Simulation summary

thermal atomic layer deposition of Ru on Ru(0001) using Ru(cod)(CO)3 followed by N2H4, doses: 10 Pa for 2 s then 100 Pa for 10 s, with 5 s purges, cod: 1,5-cyclooctadiene; a mean-field microkinetic model on optB88-vdW//rev-vdW-DF2 (worse than guessing on published processes) (remark: this model missed its lab check; the model has no sink for the precursor's carbon, so any that stays limits growth; self-limited growth; the cycles swing, perhaps falsely, and their mean is taken); net Ru atom uptake per ALD cycle at 400 °C 1.1 atoms/nm²